DFT results

Compound & Symmetry & Case & Functional & Remark & Charge-state +1 relaxation volume, Fermi level pinned to the valence band edge [Å3] & ΔV_rel (q = +1, E_F = E_C) [Å3] & Strain derivative of the defect formation energy, dE_f/dε, for biaxial tension in the (001) plane, q = +1, E_F at the VBM [meV/%] & Strain derivative of the defect formation energy under uniaxial tension along [100], charge state +1, Fermi level at the VBM [meV/%] \\
\hline
beta-Ga2O3 & C2/m & Mg on Ga's site next to S on O's site, in its lowest form at each charge & DD-r²SCAN & not checked against measurements & 12.1 & 19.3 & -138 & 14 \\
α-Al2O3 & #167 & complex formed by Zr replacing Al and Ga replacing Al, charge-state-specific ground-state geometry & HSE06 & not checked against measurements & 13.4 & 21.6 & -304 & -107 \\